Hg3S2Te2Zn (space group R3m) | PET-MAD-S 1.6 (machine-learned potential) | E_form -0.29 eV/atom
KNa2AuSe2 (space group Pnnm) | SevenNet-l3i5 (machine-learned potential) | E_form -0.90 eV/atom
Ni3RhTa2 (space group R-3m) | r2SCAN-L | E_form -0.25 eV/atom
Au2Rb2Se4Th (space group C2/m) | DFT (PBEsol) | E_form -1.04 eV/atom
ordered Si0.5Ge0.5 (space group Imm2) | optB88-vdW (remark: doubtful: it includes the strain energy of another functional's geometry) | E_form 0.03 eV/atom
HfS2Se2Sn (space group C2) | TM (remark: doubtful: it includes the strain energy of another functional's geometry) | E_form -0.76 eV/atom
C6Si3TaZr2 (space group P3m1) | MS2 | E_form 0.06 eV/atom
Ca2MgRh2 (space group Immm) | PET-OMAD-S (machine-learned potential) | E_form -0.35 eV/atom